Calculated properties

Task: estimate the r2SCAN result for La2NiGe2 (C2/m).
Answer: magnetic moment per atom 0.09 Bohr magnetons per atom

Task: estimate the r2SCAN result for Zr5CoRu4 (P4/mmm).
Answer: magnetic moment per atom 0.13 Bohr magnetons per atom

Task: estimate the r2SCAN result for tetragonal Ir₉CoTi₂ (#123).
Answer: magnetic moment per atom 0.00 Bohr magnetons per atom

Task: estimate the r2SCAN result for orthorhombic Al₉Co₄Hf₁₁ (#65).
Answer: magnetic moment per atom 0.00 Bohr magnetons per atom